Calculated properties

| crystal | symmetry | case | method | result |
|---|---|---|---|---|
| rhombohedral Lu₆WO₁₂ | R3̄, #148 | - | r2SCAN | volume 13 Å³ per atom |
| GaAl4SbAs4 | Imm2 | - | r2SCAN | formation energy -0.5 eV per atom |
| CO₂-III | Cmce, #64 | - | GLLB-SC | calculated band gap 11.3 eV |
| beta-oxygen (O) | - | external pressure of 1 GPa | TPSSh | calculated band gap 3.0 eV |